DFT results

Calculations on monoclinic NbAlInSe5 (space group C2/m) with r2SCAN+rVV10 yield a volumetric mass density of 5.38 g/cc, a signed distance to the hull of all other phases (positive above) of 90 meV per atom, an E_coh of 4.15 eV per atom and a DOS at EF of 0.20 per eV per atom. With r2SCAN, we obtain for tetragonal Zn2Y7H10 (space group I4/mmm) a volumetric mass density of 4.75 g/cc, a signed distance to the hull of all other phases (positive above) of 1 meV per atom, an E_coh of 3.62 eV per atom and a DOS at EF of 0.27 per eV per atom. Calculations on monoclinic MoFeBiPbO6F (space group Cc) with r2SCAN+rVV10 yield a volumetric mass density of 7.43 g/cc, a signed distance to the hull of all other phases (positive above) of 236 meV per atom and an E_coh of 4.81 eV per atom. Calculations on trigonal AuRu3Sc (space group P-3m1) with r2SCAN yield a volumetric mass density of 11.31 g/cc, a signed distance to the hull of all other phases (positive above) of 270 meV per atom, an E_coh of 5.39 eV per atom and a DOS at EF of 0.55 per eV per atom. With r2SCAN, we obtain for orthorhombic ZnFe6Ta3GeSb (space group Imm2) a volumetric mass density of 11.57 g/cc, a signed distance to the hull of all other phases (positive above) of 148 meV per atom, an E_coh of 5.00 eV per atom and a DOS at EF of 0.41 per eV per atom. Calculations on tetragonal Nb2CeSb4 (space group P4/mmm) with r2SCAN+rVV10 yield a volumetric mass density of 7.51 g/cc, a signed distance to the hull of all other phases (positive above) of 273 meV per atom, an E_coh of 4.52 eV per atom and a DOS at EF of 0.65 per eV per atom. With r2SCAN, we obtain for orthorhombic SnIn2Ti (space group Pmma) a volumetric mass density of 7.20 g/cc, a signed distance to the hull of all other phases (positive above) of 30 meV per atom, an E_coh of 3.37 eV per atom and a DOS at EF of 0.38 per eV per atom. Calculations on triclinic Cu2SiO6Se (space group P-1) with r2SCAN+rVV10 yield a volumetric mass density of 4.18 g/cc, a signed distance to the hull of all other phases (positive above) of 42 meV per atom and an E_coh of 4.74 eV per atom. Calculations on rhombohedral Pd3Te2 (space group R32) with r2SCAN yield a volumetric mass density of 8.86 g/cc, a signed distance to the hull of all other phases (positive above) of -65 meV per atom, an E_coh of 3.77 eV per atom and a DOS at EF of 0.34 per eV per atom. In the lab, Pd3Te2 (Rh3Te2 type, Cmcm) shows a density of 9.87 g/cm³ (X-ray density, X-ray diffraction). Calculations on triclinic TaO5N (space group P-1) with r2SCAN+rVV10 yield a volumetric mass density of 5.21 g/cc, a signed distance to the hull of all other phases (positive above) of 30 meV per atom and an E_coh of 5.55 eV per atom. Calculations on w-BN (space group P63mc) with r2SCAN yield a volumetric mass density of 3.49 g/cc and an E_coh of 6.79 eV per atom. In the lab, BN (P63mc) shows a density of 3.48 g/cm³ (wurtzite, 300 K). In the lab, BN (phase not stated) shows a cohesive energy of 6.68 eV per atom (tetrahedrally bonded form). With r2SCAN, we obtain for monoclinic IrBaTe3 (space group P2_1/c) a volumetric mass density of 6.95 g/cc, a signed distance to the hull of all other phases (positive above) of 155 meV per atom and an E_coh of 4.10 eV per atom.